Calculated properties

| compound | symmetry | case | method | remark | result |
|---|---|---|---|---|---|
| Sb3AsSe3 | R3m | - | PBE+D3(BJ) | doubtful | electron band mass 1.60 m_e |
| rhombohedral scandium indium nitride ScInN2 | R-3m, No. 166 | [0001] axis strained uniaxially by -1.5% | PET-MAD-S 1.6 (machine-learned potential) | - | strain-induced change in total energy 2.722 meV atom⁻¹; uniaxial stress σ (positive in tension) -4.969 GPa |
| monoclinic Y2GeSiO7 | Cm, No. 8 | - | DFT (r2SCAN) | - | computed energy band gap 5.14 eV |
| calcite-type gallium borate | R-3c, No. 167 | [1-100] axis strained uniaxially by -1.5% | DFT (PBEsol) | - | mean transverse strain ε_trans 0.464 % |